crystal & symmetry & case & theory & remark & result \\
\hline
tetragonal Mn4Fe2GeSi & No. 115 & at 4 gigapascals & GGA-PBEsol & doubtful & density of states within about 0.2 eV of the Fermi level 0.384 states/eV per atom; spin polarisation near the Fermi level 62.76 %; largest spin moment on one atom 2.306 μB \\
orthorhombic Ta2HfAsP2 & No. 38 & with the lattice vectors of Ta2NbAsP2 & HSE06 & - & density of states within about 0.2 eV of the Fermi level 0.443 states/eV per atom \\